First-principles data

According to r²SCAN, interstitial Br in Ni3Si (Pm-3m) (Br takes a site of Si and pushes that atom out, under 1 bar of Br2, if no compound forms) (remark: not checked against measurements; the small cell strains the interstitial, raising its energy) has a log10 of the solubility in Br atoms per host atom (100 °C) of -108.9, a log10 of the solubility in Br atoms per host atom (400 °C) of -62.0 and a log10 of the solubility in Br atoms per host atom (800 °C) of -40.2.
At the optB88-vdW//rev-vdW-DF2 level, the dissociation of adsorbed N$_{2}$H$_{4}$ into adsorbed NH$_{2}$NH and H on PF$_{3}$-precovered Ru(0001) (2.9 PF$_{3}$ per nm²) (1.02 nm² cell) (remark: the same calculation in rev-vdW-DF2 missed its lab check on clean surfaces' barriers) shows an activation barrier from the adsorbed reactant of 1.06 eV, a reverse activation barrier from the separately adsorbed products of 1.57 eV and an energy of the transition state less that on the clean surface, both relative to the gas of -0.18 eV.
At the optB86b-vdW on r2SCAN geometries level, indium incorporated on the nitrogen sublattice (In$_{N}$) in hexagonal NbN (P-6m2, no. 187) (remark: not checked against measurements) shows a solution energy (against bulk In and N2) of 12.26 eV.
At the r²SCAN level, Ta at the coincidence interface of Ir(111) with Ta-terminated WC-type TaN(0001) (substituting on the most compressed Ir site, one solute atom per 1.02 nm², matched at 16:13 surface cells, rotated by 13.9°, TaN strained by 2.7% and 2.7%) (remark: not checked against measurements; an idealized interface, with no sites tried inside the TaN) shows a segregation energy from a substitutional site in bulk Ir (negative if bound) of 0.39 eV.
According to r²SCAN, Mo replacing Al at the coincidence interface of NiAl(110) with O-terminated α-quartz SiO$_{2}$(0001) (substituting on the most open Al site, one solute atom per 1.74 nm², matched at 15:8 surface cells, rotated by 30°, SiO2 strained by 2.9% and 0.8%) (remark: not checked against measurements; an idealized interface, with no sites tried inside the SiO2; the partner has distorted) has a segregation energy from a substitutional site in bulk NiAl (negative if bound) of -0.07 eV.
At the rev-vdW-DF2 level, an ordered monolayer of the carboxylic acid C7H5F9O2 (R-COOH → RCOO* + ½ H2, R = 1H,1H,2H,2H-perfluorohexyl) on bare Rh(111) (2.68 molecules per nm², 1 per cell) (remark: this kind of calculation missed its lab check) shows a monolayer thickness (from the uncoated surface's top atom to the molecules', not counting H) of 9.0 Å.
According to rev-vdW-DF2, Si/Ti-terminated Ti$_{5}$Si$_{3}$(0001) with one Ti atom 3.8 Å below the surface replaced by In (remark: this method missed its lab check on pure metals) has a substitution energy (In taken from gaseous InH3 minus 3/2 H2, Ti returned to solid Ti) of 0.46 eV.
At the optB88-vdW//rev-vdW-DF2 level, the dissociation of adsorbed N$_{2}$H$_{4}$ into adsorbed NH$_{2}$NH and H on CH$_{2}$CHCH$_{2}$-precovered Ir(111) (2.9 CH$_{2}$CHCH$_{2}$ per nm²) (1.03 nm² cell) (remark: the same calculation in rev-vdW-DF2 missed its lab check on clean surfaces' barriers) shows an activation barrier from the adsorbed reactant of 0.75 eV and an energy of the transition state less that on the clean surface, both relative to the gas of 0.61 eV.
At the r²SCAN level, Pd at the [1-10] Σ19 (116) symmetric tilt grain boundary in bcc Mo (substituting on the most compressed Mo site, one solute atom per 0.61 nm²) (remark: this method missed its lab check) shows a segregation energy from a substitutional site in bulk Mo (negative if bound) of -1.16 eV.
At the PBEsol level, monoclinic P21/c Hf$_{0.75}$Zr$_{0.25}$O$_{2}$ with 3.12% cation-site Ca doping and 1.56% of O sites vacant for charge compensation (stress-free, one quasi-random Hf23Zr8CaO63 cell) shows a mean static permittivity (at fixed strain) of 18.6, a lowest principal static permittivity (at fixed strain) of 15.5, a middle principal static permittivity (at fixed strain) of 19.4 and a highest principal static permittivity (at fixed strain) of 21.0.
At the HSE06 level, an As vacancy near the interface of Al2O3 on cation-terminated In0.5Ga0.5As(001) (2.0 Å into the In0.5Ga0.5As from interface 1, the upper cation-terminated (001) face of In0.5Ga0.5As against Al2O3, at a site bonded to 2 Ga + 2 In) (remark: one site in one model; one charge is only metastable; includes a wider rearrangement of the stack; this method missed its lab check; includes rebonding) shows a vertical level above valence band of In0.5Ga0.5As (charge 0 to -1) of 0.99 eV, a relaxation energy after the vertical transition (charge 0 to -1) of 0.44 eV, a vertical level above valence band of In0.5Ga0.5As (charge -1 to 0) of 0.23 eV, a relaxation energy after the vertical transition (charge -1 to 0) of 0.32 eV and a mass-weighted displacement ΔQ between the charge states (0/-1) of 5.3 amu^½ Å.
According to DD-PBE0 on HSE06 geometries, vanadium (V, which isn't a vacancy) on Zr's site in monoclinic ZrO2 (P21/c) (charge 0, spin 1/2, about C1 symmetry, nucleus: Zr with 7 O at 2.04 to 2.29 Å, 3.15 Å from the atom with the most spin) has a net spin on the atom (in its Voronoi cell) of 0.002 electrons.
At the ωB97M-V/SMD//B3LYP-D4 level, oxidation in aqueous solution of the Si-Si bond in SiF-Si at a corner atom of a ten-silicon-atom cage capped with H, mimicking a (111) face, by H$_{2}$O$_{2}$ together with NH$_{3}$ (3 further explicit waters, etchant at 1 mol/L, its parts already together, multistep oxidation) (remark: this method missed its lab check) shows a Gibbs energy of the reactant complex relative to the separated reactants (25 °C) of 29.3 kJ/mol, a Gibbs energy of the first transition state relative to the separated reactants (Si-O forms and H transfer, 25 °C) of 40.9 kJ/mol, a Gibbs energy of the intermediate relative to the separated reactants (adduct, 25 °C) of 24.8 kJ/mol, a Gibbs energy of the second transition state relative to the separated reactants (Si-O forms, Si-Si breaks, O-O breaks and H transfer, 25 °C) of 34.3 kJ/mol and a Gibbs energy of the product complex relative to the separated reactants (25 °C) of -490.5 kJ/mol.
At the HSE06 level, diffusion of interstitial sulfur in cubic CaF$_{2}$ (Fm-3m, no. 225) (path: the lowest for long-range travel, charge +2) (remark: a rival form or path lies close; not checked against measurements) shows a migration volume (positive if pressure raises the barrier) of 5.3 Å³, a slope of the migration barrier with tensile biaxial strain in the (001) plane (minimum over orientations) of -60 meV/%, a slope of the migration barrier with tensile biaxial strain in the (001) plane (maximum over orientations) of -29 meV/%, a slope of the migration barrier with tensile strain under uniaxial stress along [110] (minimum over orientations) of -100 meV/% and a slope of the migration barrier with tensile strain under uniaxial stress along [110] (maximum over orientations) of 69 meV/%.
At the rev-vdW-DF2 level, a parallel bilayer of GaS in AbbA BccB stacking (at -2% biaxial strain, sites lettered from the bottom, anions in capitals) (remark: not checked against measurements) shows a valence band maximum relative to the vacuum above of -6.271 eV and a conduction band minimum relative to the vacuum above of -4.024 eV.
According to HSE06, defect complex of an oxygen vacancy and an added hydrogen atom near the a-HfO$_{2}$/a-InGaZnO$_{4}$ heterointerface (6.3 Å into the amorphous InGaZnO4 from interface 1) (remark: one site in one model; includes a wider rearrangement of the stack; the passivant doesn't stay bonded at the defect; its depth differs with its charge; not checked against measurements) has a binding energy (positive if bound) relative to a free H atom (Fermi level at the CBM of amorphous InGaZnO4) of 2.90 eV.